DFT results

Within revTPSS, Al4HfZrC5 (R3m) is found to have a density of states within about 0.4 eV of the Fermi level of 0.155 states/eV per atom.
Within optB88-vdW, GaNbS4 (R-3m) (on the lattice of InNbS4) is found to have a calculated band gap of 0.0 eV.